Crystal, Space group, Theory, Result
PbB12H12, P31c, DFT-r2SCAN, mean Bader atomic volume of lead 22.7 Å³; mean Bader atomic volume of boron 6.6 Å³; mean Bader atomic volume of hydrogen 10.5 Å³
TaVMo2, P4/mmm, DFT-r2SCAN, mean Bader atomic volume of tantalum 15.2 Å³; mean Bader atomic volume of vanadium 11.1 Å³; mean Bader atomic volume of molybdenum 17.9 Å³
InRbCs2P2, Ibam, r²SCAN+rVV10, mean Bader atomic volume of cesium 41.5 Å³; mean Bader atomic volume of rubidium 27.0 Å³; mean Bader atomic volume of indium 20.8 Å³; mean Bader atomic volume of phosphorus 39.9 Å³
GaPd4Mn3, I4/mmm, DFT-r2SCAN, mean Bader atomic volume of manganese 11.4 Å³; mean Bader atomic volume of palladium 17.7 Å³; mean Bader atomic volume of gallium 12.7 Å³
K3CoCl5, I4/mcm, r²SCAN+U+rVV10, mean Bader atomic volume of potassium 20.8 Å³; mean Bader atomic volume of cobalt 12.6 Å³; mean Bader atomic volume of chlorine 32.9 Å³
BiSc6As2Se3, C2/m, DFT-r2SCAN, mean Bader atomic volume of scandium 11.6 Å³; mean Bader atomic volume of bismuth 36.2 Å³; mean Bader atomic volume of arsenic 30.7 Å³; mean Bader atomic volume of selenium 30.6 Å³
La6Sb3AsSe2, C2/m, r²SCAN+rVV10, mean Bader atomic volume of lanthanum 24.0 Å³; mean Bader atomic volume of antimony 42.9 Å³; mean Bader atomic volume of arsenic 36.7 Å³; mean Bader atomic volume of selenium 35.1 Å³
Cu3GeCl2F6, C2/m, r²SCAN+U, mean Bader atomic volume of copper 12.2 Å³; mean Bader atomic volume of germanium 5.5 Å³; mean Bader atomic volume of chlorine 23.9 Å³; mean Bader atomic volume of fluorine 12.9 Å³
Cu5As, Cmme, DFT-r2SCAN, mean Bader atomic volume of copper 11.5 Å³; mean Bader atomic volume of arsenic 16.5 Å³
AlCu3Y2Ge4, P-4m2, DFT-r2SCAN, mean Bader atomic volume of yttrium 15.9 Å³; mean Bader atomic volume of copper 14.9 Å³; mean Bader atomic volume of aluminum 8.3 Å³; mean Bader atomic volume of germanium 22.0 Å³
AlAu2Sc, P6_3/mmc, DFT-r2SCAN, mean Bader atomic volume of scandium 11.1 Å³; mean Bader atomic volume of gold 26.5 Å³; mean Bader atomic volume of aluminum 9.0 Å³
TlHg5Cl11, C2/m, r²SCAN+rVV10, mean Bader atomic volume of thallium 31.3 Å³; mean Bader atomic volume of mercury 21.8 Å³; mean Bader atomic volume of chlorine 28.3 Å³